Simulation summary

compound; symmetry; method; result
PaTa3O10; Fddd; DFT (r2SCAN); "nearest neighbours (Ta–O) 1.86 Å; nearest neighbours (Pa–O) 1.92 Å"
Hf4CoC2; Cmcm; DFT (r2SCAN); "nearest neighbours (Hf–C) 2.26 Å; nearest neighbours (Hf–Co) 2.51 Å"